Calculated properties

We ran rev-vdW-DF2 on Pd$_3$Te$_3$Se [Cm, #8] (remark: doubtful: it includes the strain energy of another functional's geometry) and found that its energy of mixing ΔE$_{mix}$ (reference states: Pd$_3$Te$_4$ and Pd$_3$Se$_4$, both in space group C2/m) is 10.79 meV per atom.